First-principles data

With r2SCAN meta-GGA, we obtain for W₀.₇₅Al₀.₁₈Ta₀.₀₇ metallic glass (remark: a learned potential made the glass; some cells are partly ordered) a specific heat capacity in the harmonic approximation at 100 K of 0.104 kJ/(kg K), a specific heat capacity in the harmonic approximation at 150 K of 0.128 kJ/(kg K), a specific heat capacity in the harmonic approximation at 200 K of 0.140 kJ/(kg K), a specific heat capacity in the harmonic approximation at 250 K of 0.147 kJ/(kg K), a specific heat capacity in the harmonic approximation at 300 K of 0.150 kJ/(kg K) and a specific heat capacity in the harmonic approximation at 400 K of 0.155 kJ/(kg K). Calculations on amorphous Ge50Sn15S35 with r2SCAN+rVV10 (remark: a learned potential made the glass) yield a specific heat capacity in the harmonic approximation at 500 K of 0.372 kJ/(kg K) and a specific heat capacity in the harmonic approximation at 600 K of 0.375 kJ/(kg K). With r2SCAN+rVV10, we obtain for a-Se₀.₄₁S₀.₃₃As₀.₂₆ (remark: a learned potential made the glass) a specific heat capacity in the harmonic approximation at 100 K of 0.254 kJ/(kg K), a specific heat capacity in the harmonic approximation at 150 K of 0.310 kJ/(kg K), a specific heat capacity in the harmonic approximation at 200 K of 0.341 kJ/(kg K), a specific heat capacity in the harmonic approximation at 250 K of 0.359 kJ/(kg K), a specific heat capacity in the harmonic approximation at 300 K of 0.370 kJ/(kg K) and a specific heat capacity in the harmonic approximation at 400 K of 0.382 kJ/(kg K). With r2SCAN+rVV10, we obtain for a-Sb₀.₄₇Te₀.₃₈Ge₀.₁₅ (remark: a learned potential made the glass) a specific heat capacity in the harmonic approximation at 500 K of 0.212 kJ/(kg K) and a specific heat capacity in the harmonic approximation at 600 K of 0.213 kJ/(kg K). With r2SCAN+rVV10, we obtain for a-Se₀.₃₇Ge₀.₂₆Te₀.₁₉Si₀.₁₈ (remark: a learned potential made the glass) a specific heat capacity in the harmonic approximation at 100 K of 0.209 kJ/(kg K), a specific heat capacity in the harmonic approximation at 150 K of 0.251 kJ/(kg K), a specific heat capacity in the harmonic approximation at 200 K of 0.275 kJ/(kg K), a specific heat capacity in the harmonic approximation at 250 K of 0.289 kJ/(kg K), a specific heat capacity in the harmonic approximation at 300 K of 0.298 kJ/(kg K) and a specific heat capacity in the harmonic approximation at 400 K of 0.308 kJ/(kg K). Calculations on amorphous Hf70Y30 oxynitride with 40% N with r2SCAN+rVV10 (remark: a learned potential made the glass) yield a specific heat capacity in the harmonic approximation at 100 K of 0.124 kJ/(kg K), a specific heat capacity in the harmonic approximation at 150 K of 0.180 kJ/(kg K), a specific heat capacity in the harmonic approximation at 200 K of 0.224 kJ/(kg K), a specific heat capacity in the harmonic approximation at 250 K of 0.256 kJ/(kg K), a specific heat capacity in the harmonic approximation at 300 K of 0.280 kJ/(kg K) and a specific heat capacity in the harmonic approximation at 400 K of 0.309 kJ/(kg K). Calculations on amorphous Mo44B26Zn18Al12 with r2SCAN meta-GGA (remark: a learned potential made the glass) yield a specific heat capacity in the harmonic approximation at 500 K of 0.386 kJ/(kg K) and a specific heat capacity in the harmonic approximation at 600 K of 0.394 kJ/(kg K). Calculations on amorphous Sb40Se34Te26 with r2SCAN+rVV10 (remark: a learned potential made the glass) yield a specific heat capacity in the harmonic approximation at 100 K of 0.186 kJ/(kg K), a specific heat capacity in the harmonic approximation at 150 K of 0.207 kJ/(kg K), a specific heat capacity in the harmonic approximation at 200 K of 0.216 kJ/(kg K), a specific heat capacity in the harmonic approximation at 250 K of 0.221 kJ/(kg K), a specific heat capacity in the harmonic approximation at 300 K of 0.223 kJ/(kg K) and a specific heat capacity in the harmonic approximation at 400 K of 0.226 kJ/(kg K). Calculations on a-S₀.₄₈Si₀.₂₄Ge₀.₂₂Te₀.₀₆ with r2SCAN+rVV10 (remark: a learned potential made the glass) yield a specific heat capacity in the harmonic approximation at 500 K of 0.513 kJ/(kg K) and a specific heat capacity in the harmonic approximation at 600 K of 0.522 kJ/(kg K). With r2SCAN+rVV10, we obtain for amorphous Si69Mg31 oxynitride with 50% N (remark: a learned potential made the glass) a specific heat capacity in the harmonic approximation at 500 K of 0.995 kJ/(kg K) and a specific heat capacity in the harmonic approximation at 600 K of 1.06 kJ/(kg K). Calculations on amorphous Si54Al26La14B6 oxynitride with 45% N with r2SCAN+rVV10 (remark: a learned potential made the glass) yield a specific heat capacity in the harmonic approximation at 500 K of 0.766 kJ/(kg K) and a specific heat capacity in the harmonic approximation at 600 K of 0.814 kJ/(kg K). Calculations on a-In₀.₅₄Ga₀.₃₇Hf₀.₀₉O₁.₅₄ with r2SCAN+rVV10 (remark: a learned potential made the glass) yield a specific heat capacity in the harmonic approximation at 100 K of 0.168 kJ/(kg K), a specific heat capacity in the harmonic approximation at 150 K of 0.246 kJ/(kg K), a specific heat capacity in the harmonic approximation at 200 K of 0.306 kJ/(kg K), a specific heat capacity in the harmonic approximation at 250 K of 0.350 kJ/(kg K), a specific heat capacity in the harmonic approximation at 300 K of 0.382 kJ/(kg K) and a specific heat capacity in the harmonic approximation at 400 K of 0.423 kJ/(kg K). Calculations on a-Si₀.₇₅K₀.₂₅O₁.₆₃ with r2SCAN+rVV10 (remark: a learned potential made the glass; the cells have voids) yield a specific heat capacity in the harmonic approximation at 100 K of 0.310 kJ/(kg K), a specific heat capacity in the harmonic approximation at 150 K of 0.448 kJ/(kg K), a specific heat capacity in the harmonic approximation at 200 K of 0.560 kJ/(kg K), a specific heat capacity in the harmonic approximation at 250 K of 0.653 kJ/(kg K), a specific heat capacity in the harmonic approximation at 300 K of 0.731 kJ/(kg K) and a specific heat capacity in the harmonic approximation at 400 K of 0.849 kJ/(kg K). With r2SCAN+rVV10, we obtain for amorphous Ta54Lu35Al11 oxide (remark: a learned potential made the glass) a specific heat capacity in the harmonic approximation at 500 K of 0.344 kJ/(kg K) and a specific heat capacity in the harmonic approximation at 600 K of 0.357 kJ/(kg K). With r2SCAN+rVV10, we obtain for a-Si₀.₃Te₀.₇O₂ (remark: a learned potential made the glass) a specific heat capacity in the harmonic approximation at 500 K of 0.501 kJ/(kg K) and a specific heat capacity in the harmonic approximation at 600 K of 0.521 kJ/(kg K). With r2SCAN+rVV10, we obtain for amorphous H40N30Si30 at 2.188 g/cm³ (remark: a learned potential made the glass) a specific heat capacity in the harmonic approximation at 100 K of 0.244 kJ/(kg K), a specific heat capacity in the harmonic approximation at 150 K of 0.412 kJ/(kg K), a specific heat capacity in the harmonic approximation at 200 K of 0.575 kJ/(kg K), a specific heat capacity in the harmonic approximation at 250 K of 0.729 kJ/(kg K), a specific heat capacity in the harmonic approximation at 300 K of 0.868 kJ/(kg K) and a specific heat capacity in the harmonic approximation at 400 K of 1.09 kJ/(kg K). Calculations on a-Hf₀.₆₉Sr₀.₃₁O₁.₆₉ with r2SCAN+rVV10 (remark: a learned potential made the glass) yield a specific heat capacity in the harmonic approximation at 500 K of 0.343 kJ/(kg K) and a specific heat capacity in the harmonic approximation at 600 K of 0.353 kJ/(kg K). Calculations on amorphous silicon boron oxynitride (B/(Si+B) = 0.19, N/(N+O) = 0.68) with r2SCAN+rVV10 (remark: a learned potential made the glass) yield a specific heat capacity in the harmonic approximation at 500 K of 0.999 kJ/(kg K) and a specific heat capacity in the harmonic approximation at 600 K of 1.08 kJ/(kg K). With r2SCAN meta-GGA, we obtain for amorphous Cu69Hf31 (remark: a learned potential made the glass) a specific heat capacity in the harmonic approximation at 100 K of 0.175 kJ/(kg K), a specific heat capacity in the harmonic approximation at 150 K of 0.211 kJ/(kg K), a specific heat capacity in the harmonic approximation at 200 K of 0.227 kJ/(kg K), a specific heat capacity in the harmonic approximation at 250 K of 0.235 kJ/(kg K), a specific heat capacity in the harmonic approximation at 300 K of 0.240 kJ/(kg K) and a specific heat capacity in the harmonic approximation at 400 K of 0.245 kJ/(kg K). With r2SCAN+rVV10, we obtain for a-Se-Ge-Te (30 at.% Ge and 20 at.% Te, balance Se) (remark: a learned potential made the glass) a specific heat capacity in the harmonic approximation at 500 K of 0.282 kJ/(kg K) and a specific heat capacity in the harmonic approximation at 600 K of 0.284 kJ/(kg K). Calculations on a-In₀.₆₄Zn₀.₂₁Ga₀.₀₉Sn₀.₀₆O₁.₄₃ with r2SCAN+rVV10 (remark: a learned potential made the glass) yield a specific heat capacity in the harmonic approximation at 500 K of 0.447 kJ/(kg K) and a specific heat capacity in the harmonic approximation at 600 K of 0.459 kJ/(kg K). With r2SCAN+rVV10, we obtain for a-Al₀.₃₂Ta₀.₀₇Te₀.₆₁O₁.₈₈ (remark: a learned potential made the glass) a specific heat capacity in the harmonic approximation at 500 K of 0.489 kJ/(kg K) and a specific heat capacity in the harmonic approximation at 600 K of 0.507 kJ/(kg K). Calculations on amorphous Ta76Ti24 with r2SCAN meta-GGA (remark: a learned potential made the glass; some cells are partly ordered) yield a specific heat capacity in the harmonic approximation at 500 K of 0.165 kJ/(kg K) and a specific heat capacity in the harmonic approximation at 600 K of 0.166 kJ/(kg K). With r2SCAN+rVV10, we obtain for amorphous As5Te78S11Se6 (remark: a learned potential made the glass) a specific heat capacity in the harmonic approximation at 500 K of 0.221 kJ/(kg K) and a specific heat capacity in the harmonic approximation at 600 K of 0.222 kJ/(kg K).